Simulation summary

Calculations on NiCd4In7Sn4As16 (space group I-4) with r²SCAN+rVV10 yield a heat of formation of -0.2 eV atom⁻¹.
Calculations on Y₂W₃O₁₂ (space group C2/c, #15) with r²SCAN yield a heat of formation of -2.9 eV atom⁻¹. In experiments on Y2W3O12 (Pbcn), the formation enthalpy is -4740 kJ/mol.
With r²SCAN, we obtain for ScAgSn2 (space group P4/mmm) a heat of formation of -0.3 eV atom⁻¹.
With r²SCAN+U, we obtain for Ba₃Fe₂O₆ (space group I4/mmm, #139) a heat of formation of -2.5 eV atom⁻¹.